DFT results

crystal, space group, functional, result
tetragonal SiC, P-4m2, MS-B86bl, electronic density of states near the Fermi level (within about 0.2 eV) 0.204 states/eV per atom
rhombohedral CoIr2Zr4, R-3m, DFT (r2SCAN), electronic density of states near the Fermi level (within about 0.2 eV) 0.524 states/eV per atom; spin polarization near EF 30.23 %; largest local magnetic moment (spin contribution) 1.566 Bohr magnetons